First-principles data

[r²SCAN] BeO (P6₃mc, #186), shear displacement of 1/3[11̄00] across the (0001) slip plane, glide set, ε∥ = +2% (biaxial, in the slip plane, tension positive) (remark: not checked against measurements): γus (normal relaxation only) = 1476 mJ/m², normalized displacement at the GSFE curve maximum, with atoms relaxed only normal to the fault plane = 0.5, ideal shear strength (atoms relaxed only normal to the slip plane) = 29.33 GPa, generalized stacking fault energy (GSFE) at the end of the slip path, relaxed only normal to the fault plane = 99.6 mJ/m²
[r²SCAN] GaNi (Pm3̄m, #221), shear displacement of 1/2[11̄1] across the (110) slip plane (remark: not checked against measurements; the energy rises all the way to the end): γus (normal relaxation only) = 554 mJ/m², normalized displacement at the GSFE curve maximum, with atoms relaxed only normal to the fault plane = 1